DFT results

Compound & Space group & System & Method & Highest power factor over relaxation time (300 K) [×10¹⁰ W/(m K² s)] & Highest power factor over relaxation time (600 K) [×10¹⁰ W/(m K² s)] & Highest power factor over relaxation time (900 K) [×10¹⁰ W/(m K² s)] \\
\hline
orthorhombic SiTe & Cmc2$_{1}$ & positive charge carriers (holes) & HSE06 + spin-orbit coupling & 18 & 47 & 69 \\